## boron nitride (BN), two-dimensional (2D) nanosheet, +2% biaxial strain in its plane
r2SCAN meta-GGA results
lowest ω_opt(Γ) (< 0 if imaginary): 832.2 cm-1

## monoclinic indium monoselenide
PBE+D3 results
remark: doubtful: it relaxed to a cell whose proportions differ from the given one's by over 8%
lowest ω_opt(Γ) (< 0 if imaginary): 55.98 cm-1